Computed values

ZnS (P63mc), input structure: variant 1 in space group P63mc by HSE06@PBE → theoretical VBM–CBM gap 3.43 eV [lab value: ZnS (β (cubic)): band gap 3.6 eV (direct)]
VFe2Si (Fm-3m), on the lattice of MnFe2Si by DFT-LDA → net spin moment 0.19 Bohr magnetons per atom